Calculated properties

| Compound | System | Functional | Remark | Ground-state Bader charge of Hf [e] | Final-state partial charge on Hf from Bader analysis, including the charge of the core hole [e] | Initial-state Hf 4f7/2 CLS range over like atoms (max − min) [eV] |
|---|---|---|---|---|---|---|
| pristine (1̄11) facet of m-HfO₂ | surface Hf atom (bonded to 6 O, and to O of the adsorbate; 1.4 Å below the adsorbate-free surface's top heavy atom; one of 2 alike) beside the adsorbed product of the step CCTBA → CO* + C11H10Co2O5* (CCTBA dissociates at its Co-C bond), adsorbate coverage of 0.76 per nm² | r2SCAN on r2SCAN+rVV10 geometries | the product may have lower forms | 2.65 | 2.79 | 0.08 |